Computed values

- Hf₀.₅Zr₀.₅O₂ in the orthorhombic Pbcn structure with 6.25% Sr and 12.5% Ta substitution on the cation sublattice, fully relaxed, single Hf₁₃Zr₁₃Ta₄Sr₂O₆₄ SQS: r2SCAN+rVV10 (remark: not checked against measurements) total energy relative to the ferroelectric orthorhombic phase (Pca21) 42.1 meV per formula unit
- scandium and vanadium co-doped Hf₀.₅Zr₀.₅O₂, antipolar orthorhombic phase (Pbca), at 9.38% and 9.38% of cation sites, respectively, fully relaxed, single Hf₁₃Zr₁₃Sc₃V₃O₆₄ SQS: GGA-PBEsol (remark: not checked against measurements) total energy relative to the ferroelectric orthorhombic phase (Pca21) 11.0 meV per formula unit
- tetragonal (P42/nmc) ZrO2 with Al on 12.5% of the cation sites and compensating vacancies on 3.12% of the O sites, with the dopants filling adjacent cation planes in turn, normal to the polar phase's c axis, stress-free, Zr28Al4O62 cell: DFT-LDA (remark: the same calculation in r2SCAN+rVV10 missed its lab check; the polar phase is strongly distorted) total energy relative to the ferroelectric orthorhombic phase (Pca21) -27.1 meV per formula unit
- Hf₀.₅Zr₀.₅O₂ in the orthorhombic Pbcn structure with 6.25% Mg and 6.25% W substitution on the cation sublattice, fully relaxed, single Hf₁₄Zr₁₄Mg₂W₂O₆₄ SQS: r²SCAN (remark: not checked against measurements) total energy relative to the ferroelectric orthorhombic phase (Pca21) 14.9 meV per formula unit
- monoclinic (P21/c) ZrO2 with K on 6.25% of the cation sites and compensating vacancies on 4.69% of the O sites, stress-free, one quasi-random Zr30K2O61 cell: r2SCAN+rVV10 (remark: not checked against measurements; a more distorted form of the stress-free polar phase is lower) total energy relative to the ferroelectric orthorhombic phase (Pca21) -19.7 meV per formula unit
- silicon and tin co-doped ZrO₂, antipolar orthorhombic phase (Pbca), at 3.12% and 3.12% of cation sites, respectively, fully relaxed, single Zr₃₀SiSnO₆₄ SQS: DFT-LDA (remark: not checked against measurements) total energy relative to the ferroelectric orthorhombic phase (Pca21) 0.3 meV per formula unit
- strontium and tantalum co-doped HfO₂, antipolar orthorhombic phase (Pbca), at 3.12% and 6.25% of cation sites, respectively, fully relaxed, single Hf₂₉Ta₂SrO₆₄ SQS: GGA-PBEsol (remark: not checked against measurements) total energy relative to the ferroelectric orthorhombic phase (Pca21) -16.8 meV per formula unit
- nonpolar orthorhombic Pbcn polymorph of Hf₀.₅Zr₀.₅O₂ in which Sc occupies 3.12% of the metal positions and H occupies 1.56% of the anion positions, fully relaxed, single Zr₁₆Hf₁₅ScO₆₃H SQS: r2SCAN+rVV10 (remark: not checked against measurements) total energy relative to the ferroelectric orthorhombic phase (Pca21) 95.4 meV per formula unit